BeAl2SiN4 [No. 121] by r2SCAN → density 3.25 g/cm^3, energy relative to competing phases 50 meV atom⁻¹, cohesive energy 5.82 eV atom⁻¹
scheelite praseodymium orthovanadate by r²SCAN+U → density 5.39 g/cm^3, energy relative to competing phases 16 meV atom⁻¹ [observed: PrVO4 (I41/amd): density = 4820 kg/m³]
Rb2Ni2Cr3O12 [P213] by r²SCAN+U → density 3.86 g/cm^3, energy relative to competing phases -13 meV atom⁻¹
Ag4Mn3O8 [No. 213] by r2SCAN → density 6.56 g/cm^3, energy relative to competing phases 57 meV atom⁻¹, cohesive energy 4.16 eV atom⁻¹
Co2Ni [No. 62] by r2SCAN → density 9.18 g/cm^3, energy relative to competing phases 22 meV atom⁻¹, cohesive energy 4.67 eV atom⁻¹, electronic density of states at the Fermi level N(EF) 0.83 per eV per atom
2H-Ge0.5Si0.5 by r2SCAN → density 3.92 g/cm^3, energy relative to competing phases 28 meV atom⁻¹, cohesive energy 4.24 eV atom⁻¹
PrPaNi2In [No. 65] by r2SCAN → density 9.69 g/cm^3, energy relative to competing phases 31 meV atom⁻¹, electronic density of states at the Fermi level N(EF) 0.75 per eV per atom
ZrPtCd2 [No. 225] by HSE06 → density 11.43 g/cm^3, energy relative to competing phases 310 meV atom⁻¹
Sr8Bi6PaSbO24 [P-1] by HSE06 → density 7.27 g/cm^3
Sr4HgSi [No. 31] by r2SCAN → density 4.47 g/cm^3, energy relative to competing phases 46 meV atom⁻¹, cohesive energy 2.44 eV atom⁻¹, electronic density of states at the Fermi level N(EF) 0.42 per eV per atom
ReAsSe [Pmn21] by r²SCAN+rVV10 → density 10.64 g/cm^3, energy relative to competing phases 96 meV atom⁻¹, cohesive energy 4.78 eV atom⁻¹, electronic density of states at the Fermi level N(EF) 0.03 per eV per atom
Ba6SrBi3F8 [No. 123] by r²SCAN+rVV10 → density 6.09 g/cm^3, energy relative to competing phases 9 meV atom⁻¹, cohesive energy 4.85 eV atom⁻¹
Er2PdH6 [No. 139] by r2SCAN → density 9.02 g/cm^3, electronic density of states at the Fermi level N(EF) 0.155 per eV per atom
Ca2LaY5Te8 [No. 12] by r²SCAN+rVV10 → density 5.81 g/cm^3, energy relative to competing phases 35 meV atom⁻¹, cohesive energy 4.81 eV atom⁻¹, electronic density of states at the Fermi level N(EF) 0.51 per eV per atom
Mg5Al16O3 [No. 139] by r2SCAN → density 2.77 g/cm^3, energy relative to competing phases 79 meV atom⁻¹, cohesive energy 3.77 eV atom⁻¹, electronic density of states at the Fermi level N(EF) 0.31 per eV per atom
CoSbSe [No. 61] by r2SCAN → density 7.85 g/cm^3, energy relative to competing phases 8 meV atom⁻¹, cohesive energy 3.56 eV atom⁻¹ [observed: CoSbSe (marcasite type, Pnnm): density = 7.68 g/cm³ (298 K, X-ray density)]